First-principles data

When Zr₈N₅ [P-4m2] is calculated with DFT-r2SCAN, the volume is 15.0 Å³ per atom.
When rock-salt barium oxide [Fm-3m] is calculated with DFT-r2SCAN, the density is 5.98 g/cm³, the energy above competing phases is -511 meV/atom and the cohesive energy is 5.20 eV/atom. In the lab, it shows a density of 6.09 g/cm³ (halite, calculated from molar volume) and a cohesive energy of 235 kcal/mol, or 5.1 eV per atom (six-coordinate structure).